Calculated properties

| Crystal | Symmetry | System | Functional | Middle eigenvalue of the elastic dipole Pij [eV] | Largest eigenvalue of the elastic dipole tensor [eV] |
|---|---|---|---|---|---|
| Ir | Fm-3m, #225 | off-center O_Ir defect, periodic simulation cell of 108 sites | DFT (r2SCAN) | 1.8 | 1.8 |
| CuAl2 | I4/mcm, #140 | Mo substitutional on Al, theta-phase crystal structure, 96 atomic sites per supercell | DFT (r2SCAN) | -1.3 | -1.1 |